DFT results

SnReSe4 [C2/m] by rVV10 => net magnetic moment μ 0.19 μB per atom
Ni2Mo3O8 [P6_3mc] by r2SCAN (remark: doubtful: this method may have relaxed the cell to another structure than the given one) => net magnetic moment μ 0.31 μB per atom
Rh3Co13 [Cmm2] by PBEsol => net magnetic moment μ 1.39 μB per atom
Fe3Pb4 [C2/m], in the unit cell of Fe3Sn4 by PBEsol => net magnetic moment μ 0.00 μB per atom
BaScIrO6 [P312] by PBEsol => net magnetic moment μ 0.22 μB per atom
L12 uranium trialuminide by PBEsol => net magnetic moment μ 0.00 μB per atom
CoSeS [Pmn21], spins alternating (110) planes by r2SCAN => net magnetic moment μ 0.00 μB per atom
Mn2CoMg [F-43m] by PBEsol (remark: not the ground state) => net magnetic moment μ 1.77 μB per atom
CsKVF2Br4 [I-4m2] by r2SCAN => net magnetic moment μ 0.11 μB per atom
Cu3FeSe2S2 [Cmm2] by HSE06 => net magnetic moment μ 0.38 μB per atom
LiErS2 [R-3m] by PBEsol => net magnetic moment μ 0.74 μB per atom
FeRu2Co2Pt4 [Cm] by BEEF-vdW => net magnetic moment μ 0.88 μB per atom
PrCuAl3 [I4mm], in the unit cell of PrAgAl3 by HSE06 => net magnetic moment μ 0.41 μB per atom
MnV2S2Se2 [C2/m], ↑↑↓ by MGGAC => net magnetic moment μ 0.17 μB per atom
MgMnSn [P4/nmm], AFM stacking of FM (100) layers by r2SCAN => net magnetic moment μ 0.00 μB per atom
Mn2Fe2Pd3 [Imm2] by HSE06 => net magnetic moment μ 2.05 μB per atom
FeCo2Ga3 [P4/mmm], (001) biaxial strain, ε = +2% by PBEsol => net magnetic moment μ 0.02 μB per atom
VNbO4 [Cmm2], ↑↑↓ by PBEsol => net magnetic moment μ 0.10 μB per atom
Hf2VS6 [R-3], pressure: 2 GPa by rMGGAC => net magnetic moment μ 0.11 μB per atom
TiPd6Ge6 [P6/mmm] by PBEsol+SOC => net magnetic moment μ 0.08 μB per atom
MnAgCuAl [F-43m], (001) biaxial strain, ε = -1% by r2SCAN => net magnetic moment μ 0.99 μB per atom
Pb2MnO3 [P-3m1] by HSE06 (remark: doubtful: the result may owe much to the strain of another method's geometry) => net magnetic moment μ 0.71 μB per atom
Fe2S3N [C2/m], C2/m ordering, 0% unlike pairs by HSE06 => net magnetic moment μ 0.17 μB per atom
Pu2O3 (plutonium sesquioxide) [P-3m1], +3.6% [11-20] uniaxial strain by PBEsol+U => net magnetic moment μ 2.00 μB per atom